- amorphous In-Ga oxide (In:Ga = 2:1), In atom (bonded to 6 O; 3.92 Å from the defect) at an O vacancy holding two H (charge 0; as two H on metals; the missing O was bonded to 2 In and 2 Ga; nearest metals In at 1.9 Å, Ga at 2.1 Å, In at 2.1 Å, Ga at 2.9 Å and Ga at 3.4 Å): HSE06 on r2SCAN geometries (remark: such values missed their lab check, which had only other elements; a learned potential made the glass; includes a lasting rearrangement of the glass) indium-115 quadrupolar coupling C_Q 219 MHz
- amorphous In-Ga-Zn oxide (In:Ga:Zn = 2:1:1), In atom (bonded to 6 O; 3.85 Å from the defect) (the higher in coupling of 2 such) at an O vacancy holding two H (charge 0; as two H on metals; the missing O was bonded to 3 In; nearest metals In at 1.9 Å, In at 2.1 Å, In at 2.3 Å, In at 3.1 Å and Ga at 3.4 Å): r2SCAN meta-GGA (remark: such values missed their lab check, which had only other elements; a learned potential made the glass) indium-115 quadrupolar coupling C_Q 254 MHz, η_Q 0.79
- amorphous phase of In-Ga-Zn-O with 1:4:1 cation stoichiometry, In atom (bonded to 4 O at 2.05 to 2.11 Å), defect-free, quenched sample 8: LAK on r2SCAN geometries (remark: such values missed their lab check, which had only other elements; a learned potential made the glass) indium-115 quadrupolar coupling C_Q 219 MHz
- amorphous phase of In-Ga-Zn-O with 3:1:1 cation stoichiometry, In atom (bonded to 5 O at 2.06 to 2.22 Å), defect-free, quenched sample 7: r2SCAN with semicore states (remark: such values missed their lab check, which had only other elements; a learned potential made the glass) indium-115 quadrupolar coupling C_Q 322 MHz
- In-Zn-O in the amorphous phase (In:Zn at. ratio 2:1), In atom (bonded to 6 O; 2.86 Å from the defect) at interstitial H (charge +1; as a hydroxyl; nearest metals Zn at 2.4 Å, In at 2.6 Å, In at 2.8 Å, In at 2.9 Å and In at 3.0 Å): LAK on r2SCAN geometries (remark: such values missed their lab check, which had only other elements; a learned potential made the glass; the structure isn't a minimum in HSE06) indium-115 quadrupolar coupling C_Q -181 MHz
- amorphous In-Ga-Zn oxide (In:Ga:Zn = 1:1:2), In atom (bonded to 6 O; 2.44 Å from the defect) at an O vacancy (charge +2; the missing O was bonded to 4 In; nearest metals In at 2.3 Å, In at 2.4 Å, In at 2.4 Å, Zn at 2.8 Å and In at 3.3 Å): r2SCAN meta-GGA (remark: such values missed their lab check, which had only other elements; a learned potential made the glass; includes a lasting rearrangement of the glass; the sign means little, as η is near 1) indium-115 quadrupolar coupling C_Q -222 MHz, η_Q 0.93
- amorphous phase of In-Ga-Zn-O with 2:1:3 cation stoichiometry, In atom (with a share of the trapped electrons; neighbours O at 2.05, 2.20, 2.39 and 2.41 Å; nearest metal In at 2.88 Å; 1.31 Å from the defect) at an O vacancy (charge 0; the missing O was bonded to 2 In and 2 Zn; nearest metals In at 1.3 Å, Zn at 2.1 Å, In at 2.4 Å, Zn at 3.1 Å and Zn at 3.1 Å): LAK on r2SCAN geometries (remark: such values missed their lab check, which had only other elements; a learned potential made the glass; the sign means little, as η is near 1) indium-115 quadrupolar coupling C_Q -295 MHz, η_Q 0.94
- amorphous phase of In-Ga-Zn-O with 10:1:1 cation stoichiometry, In atom (bonded to 5 O; 3.95 Å from the defect) (the higher in coupling of 2 such) at an O vacancy (charge +2; the missing O was bonded to 4 In; nearest metals In at 2.1 Å, In at 2.4 Å, In at 2.4 Å, In at 2.7 Å and In at 3.6 Å): r2SCAN meta-GGA (remark: such values missed their lab check, which had only other elements; a learned potential made the glass) indium-115 quadrupolar coupling C_Q 192 MHz, η_Q 0.72
- In-Ga-O in the amorphous phase (In:Ga at. ratio 1:2), In atom (bonded to 5 O; to 6 O without the defect; 1.99 Å from the defect) at an O vacancy (charge 0; the missing O was bonded to 3 In and 1 Ga; nearest metals Ga at 1.8 Å, In at 2.0 Å, In at 2.0 Å, In at 2.8 Å and In at 3.6 Å): HSE06 on r2SCAN geometries (remark: such values missed their lab check, which had only other elements; a learned potential made the glass) indium-115 quadrupolar coupling C_Q 299 MHz
- amorphous phase of In-Ga-Zn-O with 3:2:1 cation stoichiometry, In atom (bonded to 5 O; 3.61 Å from the defect) at an O vacancy (charge +2; the missing O was bonded to 1 In, 1 Ga and 2 Zn; nearest metals In at 2.2 Å, Zn at 2.3 Å, Ga at 2.5 Å, Zn at 2.6 Å and In at 3.6 Å): r2SCAN meta-GGA (remark: such values missed their lab check, which had only other elements; a learned potential made the glass; includes a lasting rearrangement of the glass) indium-115 quadrupolar coupling C_Q -173 MHz, η_Q 0.72
- amorphous In-Ga-Zn oxide (In:Ga:Zn = 5:1:6), In atom (with a share of the trapped electrons; neighbours O at 2.10, 2.32, 2.35, 2.39 and 2.47 Å; nearest metal Zn at 2.72 Å; 2.86 Å from the defect) at interstitial H (charge -1; as a hydroxyl; nearest metals Zn at 2.6 Å, In at 2.7 Å, Ga at 2.8 Å, In at 2.9 Å and In at 2.9 Å): LAK on r2SCAN geometries (remark: such values missed their lab check, which had only other elements; a learned potential made the glass; it may ionize in a larger cell; metals trap two of the electrons, and in HSE06 such forms are almost never as stable as charge +1) indium-115 quadrupolar coupling C_Q -400 MHz, η_Q 0.07
- amorphous In-Ga oxide (In:Ga = 3:1), In atom (bonded to 5 O; 2.85 Å from the defect) at interstitial H (charge -1; as a hydroxyl; nearest metals In at 2.5 Å, Ga at 2.7 Å, In at 2.8 Å, In at 2.8 Å and In at 3.1 Å): HSE06 on r2SCAN geometries (remark: such values missed their lab check, which had only other elements; a learned potential made the glass; metals trap two of the electrons, and in HSE06 such forms are almost never as stable as charge +1) indium-115 quadrupolar coupling C_Q -268 MHz
- amorphous phase of In-Ga-Zn-O with 5:1:3 cation stoichiometry, In atom (bonded to 6 O; 3.95 Å from the defect) at an O vacancy with one H 2.5 Å away (charge -1; as H on metal; the missing O was bonded to 2 In, 1 Ga and 1 Zn; the metals nearest to the vacant site are In at 1.8 Å, In at 1.9 Å, In at 2.7 Å, In at 3.3 Å and Ga at 3.6 Å): HSE06 on r2SCAN geometries (remark: such values missed their lab check, which had only other elements; a learned potential made the glass; it may ionize in a larger cell; metals trap two of the electrons, and in HSE06 such forms are almost never as stable as charge +1) indium-115 quadrupolar coupling C_Q -243 MHz
- amorphous In-Zn oxide (In:Zn = 1:2), In atom (bonded to 5 O; to 6 O without the defect; 2.56 Å from the defect) at an O vacancy (charge 0; the missing O was bonded to 2 In and 2 Zn; nearest metals Zn at 1.5 Å, Zn at 1.6 Å, In at 2.3 Å, In at 2.6 Å and Zn at 2.9 Å): HSE06 on r2SCAN geometries (remark: such values missed their lab check, which had only other elements; a learned potential made the glass; the sign means little, as η is near 1) indium-115 quadrupolar coupling C_Q 168 MHz
- In-Zn-O in the amorphous phase (In:Zn at. ratio 5:1), In atom (neighbours O at 2.07, 2.09, 2.09 and 2.12 Å; nearest metal In at 3.21 Å; 2.21 Å from the defect) at an O vacancy (charge +2; the missing O was bonded to 3 In; nearest metals In at 2.2 Å, In at 2.4 Å, In at 2.7 Å, Zn at 2.9 Å and In at 3.4 Å): r2SCAN meta-GGA (remark: such values missed their lab check, which had only other elements; a learned potential made the glass) indium-115 quadrupolar coupling C_Q 367 MHz, η_Q 0.40
- amorphous phase of In-Ga-Zn-O with 2:1:2 cation stoichiometry, In atom (bonded to 5 O; 3.91 Å from the defect) at an O vacancy holding two H (charge +2; as one H on metal and a hydroxyl; the missing O was bonded to 2 In and 1 Zn; nearest metals In at 1.8 Å, Zn at 2.5 Å, Zn at 2.7 Å, In at 2.8 Å and Zn at 3.2 Å): LAK on r2SCAN geometries (remark: such values missed their lab check, which had only other elements; a learned potential made the glass; the structure isn't a minimum in HSE06; includes a lasting rearrangement of the glass) indium-115 quadrupolar coupling C_Q 348 MHz
- amorphous phase of In-Ga-Zn-O with 2:3:1 cation stoichiometry, In atom (bonded to 6 O; 2.33 Å from the defect) at an O vacancy with one H 5.5 Å away (charge +1; as H on metal; the missing O was bonded to 1 In and 2 Ga; the metals nearest to the vacant site are Ga at 1.8 Å, Ga at 2.1 Å, In at 2.3 Å, Ga at 2.8 Å and Ga at 3.3 Å): LAK on r2SCAN geometries (remark: such values missed their lab check, which had only other elements; a learned potential made the glass; the sign means little, as η is near 1) indium-115 quadrupolar coupling C_Q -253 MHz
- amorphous phase of In-Ga-Zn-O with 4:1:1 cation stoichiometry, In atom (bonded to 5 O at 2.05 to 2.19 Å) (the higher in coupling of 2 such), defect-free, quenched sample 5: LAK on r2SCAN geometries (remark: such values missed their lab check, which had only other elements; a learned potential made the glass) indium-115 quadrupolar coupling C_Q 244 MHz
- amorphous In-Zn oxide (In:Zn = 1:1), In atom (bonded to 5 O; 3.85 Å from the defect) at an O vacancy holding one H (charge -1; as H on metal; the missing O was bonded to 1 In and 2 Zn; nearest metals Zn at 1.8 Å, In at 2.4 Å, Zn at 2.4 Å, In at 3.4 Å and Zn at 3.7 Å): HSE06 on r2SCAN geometries (remark: such values missed their lab check, which had only other elements; a learned potential made the glass; it may ionize in a larger cell; metals trap two of the electrons, and in HSE06 such forms are almost never as stable as charge +1) indium-115 quadrupolar coupling C_Q 203 MHz
- amorphous form of In2O3, In atom (with a share of the trapped electrons; neighbours O at 2.15, 2.20, 2.21 and 2.29 Å; nearest metal In at 2.78 Å; 3.07 Å from the defect) at interstitial H (charge -1; as a hydroxyl; nearest metals In at 2.5 Å, In at 2.6 Å, In at 2.7 Å, In at 2.9 Å and In at 3.0 Å): HSE06 on r2SCAN geometries (remark: such values missed their lab check, which had only other elements; a learned potential made the glass; it may ionize in a larger cell; metals trap two of the electrons, and in HSE06 such forms are almost never as stable as charge +1) indium-115 quadrupolar coupling C_Q -151 MHz, η_Q 0.32
- In-Ga-O in the amorphous phase (In:Ga at. ratio 1:1), In atom (neighbours O at 2.04, 2.14, 2.17 and 2.51 Å; H at 1.73 Å; nearest metal Ga at 3.22 Å; 1.73 Å from the defect) at an O vacancy holding two H (charge 0; as two H on metals; the missing O was bonded to 2 In and 1 Ga; nearest metals Ga at 1.7 Å, In at 2.2 Å, In at 2.2 Å, In at 3.6 Å and Ga at 3.7 Å): LAK on r2SCAN geometries (remark: such values missed their lab check, which had only other elements; a learned potential made the glass) indium-115 quadrupolar coupling C_Q -436 MHz, η_Q 0.23